DFT results

InGaZnO4:Ti (R3m, 11.1% substitution on the In site, [Ti] = 1.4×10²¹ cm⁻³), host crystal with unmixed Ga and Zn layers at its undoped r2SCAN lattice constants, regularly spaced neutral dopants, without spin-orbit effects | r2SCAN (remark: not checked against measurements; its carriers are neither clearly free nor bound) | Ti contribution to the conduction band minimum 1.4 % | E_c(minority spin) − E_c(majority spin) 0.014 eV
InGaZnO4:Ti (R3m, 25% substitution on the Ga site, [Ti] = 3.1×10²¹ cm⁻³), host crystal with unmixed Ga and Zn layers at its undoped r2SCAN lattice constants, regularly spaced neutral dopants, without spin-orbit effects | TASK on r2SCAN geometries (remark: not checked against measurements; dopant states pin the Fermi level, so the carrier count is an estimate) | Ti contribution to the conduction band minimum 1.4 % | E_c(minority spin) − E_c(majority spin) 0.028 eV
heavily titanium-doped ZnO (P63mc, 6.25% of the zinc replaced, 2.6×10²¹ dopant atoms/cm³), neutral dopants in a periodic supercell, undoped r2SCAN lattice parameters, without SOC | r2SCAN (remark: not checked against measurements) | Ti contribution to the conduction band minimum 1.8 % | E_c(minority spin) − E_c(majority spin) 0.020 eV